When aluminum substituting for tin in CHf2Sn MAX phase (1 in 8) is calculated with PET-MAD-S 1.6 (machine-learned potential), the substitution energy E_sub is 0.12 eV. When Ga substituting for Si in Si2N2O (space group Cmc21) (1 in 12) is calculated with PBE, the substitution energy E_sub is 4.09 eV. We ran PBEsol on selenium substituting for iodine in rock-salt CsI (1 in 16) and found that its substitution energy E_sub is 2.81 eV. When bismuth substituting for tin in HfS2SnTe2 (space group P3m1) (under -0.5% of biaxial strain in the (0001) plane, 1 in 4) is calculated with r²SCAN+rVV10 (remark: doubtful: it includes the strain energy of another functional's geometry), the substitution energy E_sub is 0.51 eV. We ran PBE+D3(BJ) on nitrogen substituting for carbon (next to 3 Si) in ordered Ge0.5Si0.5C (space group P3m1) (1 in 18) and found that its substitution energy E_sub is 0.08 eV. We ran PBEsol on Sb substituting for Ge (site 1 of 2) in Ge3Sn3N8 (space group C2) (1 in 6) and found that its substitution energy E_sub is 2.47 eV. When chlorine substituting for sulfur (site 2 of 3) in ordered GaSe0.625S0.375 (space group P1) (1 in 6) is calculated with SevenNet-l3i5+D3(BJ) (machine-learned potential), the substitution energy E_sub is 0.00 eV. We ran PET-OMat-S (machine-learned potential) on Al substituting for W (site 2 of 2) in W2MoVS8 (space group Pmm2) (1 in 4) (remark: doubtful: it includes the strain energy of another functional's geometry) and found that its substitution energy E_sub is 2.15 eV. We ran AM05 on carbon substituting for nitrogen (site 1 of 2) in β-N4Si3 (1 in 16) (remark: doubtful: it includes the strain energy of another functional's geometry) and found that its substitution energy E_sub is 4.02 eV. We ran PBE on Cl substituting for O (site 1 of 3) in ScLuAl2O6 (space group P-3m1) (1 in 18) and found that its substitution energy E_sub is 5.60 eV. We ran MACE-MPA-0 (machine-learned potential) on Cl substituting for O in RbTlO (space group P4/nmm) (1 in 8) and found that its substitution energy E_sub is -0.23 eV. We ran PBEsol on lead substituting for indium in InNTi2 MAX phase (1 in 8) and found that its substitution energy E_sub is 0.65 eV.